Calculated properties

At the PBEsol level, Ca2TiNbO6 (space group P4/mmm) (lattice fixed to that of Pb2TiNbO6) shows a mean nearest-neighbor separation of 2.121 angstrom and a mean Ca-site bond distance (CN = 12) of 2.822 angstrom. According to MACE-MPA-0 (machine-learned potential), AlScO3 (space group P3m1) has a lowest zone-center optical phonon frequency (negative if imaginary) of 126.8 1/cm. At the PBE level, In2AsSb (space group P-4m2) shows a V/N of 32.7 Å^3/atom. According to PET-OMAD-S (machine-learned potential), LiGaSe2 (space group R3m) (+2.4% shear strain between [1-100] and [0001]) has a strain energy Es of 0.429 meV/atom and a shear stress of 0.251 GPa. According to PBE, Ga2AlP3 (space group I-4m2) has a D_calc of 3.439 g cm⁻³, a mean nearest-neighbor separation of 2.382 angstrom, a length of lattice vector a of 3.896 angstrom, a unit-cell edge length c of 16.50 angstrom and a mean P-site bond distance (CN = 4) of 2.384 angstrom. At the TPSS level, WP2 (space group Pa-3) (remark: doubtful: it includes the strain energy of another functional's geometry) shows a formation energy from the elements of 0.44 eV atom⁻¹. At the PBE level, PbSiSe3 (space group R3m) (remark: doubtful: it includes the strain energy of another functional's geometry) shows a formation energy from the elements of -0.24 eV atom⁻¹. At the r2SCAN level, InGaAs2 (space group P3m1) shows a V/N of 25.6 Å^3/atom. At the HSE06@PBE level, Sr3ZnHF7 (space group Amm2) shows a calculated Eg (direct) of 4.221 eV. At the MACE-MPA-0+D3(BJ) (machine-learned potential) level, W2Mo2S7Se (space group P3m1) ((0001)-plane biaxial strain: -0.5%) shows a V/N of 18.0 Å^3/atom. According to PBEsol, Pb3Ti2SnO9 (space group P4mm) (-2.4% biaxial strain in the (001) plane) has a V/N of 13.3 Å^3/atom. According to PBEsol, B2AlAs3 (space group P3m1) has a D_calc of 4.631 g cm⁻³, a mean nearest-neighbor separation of 2.151 angstrom, a length of lattice vector a of 3.538 angstrom, a unit-cell edge length c of 18.09 angstrom and a mean radius of the first coordination shell around the arsenic site of 2.175 angstrom.